DFT results

* CoFeNiO4 in Imma, no. 74, substitutional zinc on the nickel site, 1 out of 4: hybrid DFT (HSE06) largest spin moment on one atom 3.951 μB
* Y6PSe3S2 in C2/m, (010) surface, 17.7 Å film: DFT (r2SCAN) density of states within about 0.2 eV of the Fermi level 0.421 states/eV per atom
* Rb2FeSe2O6 in R-3m, no. 166, substitutional silver on the iron site, 1 out of 4: r²SCAN+rVV10 (remark: doubtful: it includes the strain energy of another functional's geometry) substitution energy 0.84 eV
* Zr2CuSi4(001) surface in Cmcm, no. 63, 5.5-Å-thick slab: DFT (r2SCAN) surface energy 1.90 J/m²